{"compound": "bare Pnma-NiSi(010) (shortest cell edge along b)", "system": "surface Ni atom (bonded to 4 Si, and to C of the adsorbate; 0.2 Å above the adsorbate-free surface's top heavy atom) beside intact adsorbed Mo(CO)6, surface concentration Γ = 0.89 nm⁻²", "method": "PBEsol ΔSCF on r²SCAN+rVV10 geometries", "remark": "its lab check passed, but had no case like this; the thin slab distorts; the surface is metastable, as it has a lower form; its calibration, in a metal, may not carry over; at best metastable, as a reacted form is lower; a bond of the surface opens", "core-level Ni 2p3/2 binding energy (from the Fermi level, calibrated to one measured line) [eV]": 853.63}
{"compound": "clean NiAl(110)", "system": "surface Ni atom (bonded to 6 Al and 3 Ni, and to S of the adsorbate; 0.1 Å below the adsorbate-free surface's top heavy atom) beside intact adsorbed SO2, surface concentration Γ = 1.08 nm⁻²", "method": "RPBE ΔSCF on r²SCAN+rVV10 geometries", "remark": "its lab check passed, but had no case like this", "core-level Ni 2p3/2 binding energy (from the Fermi level, calibrated to one measured line) [eV]": 853.01, "core-level Ni 2p3/2 binding-energy shift (relative to the substrate's own line) [eV]": 0.14}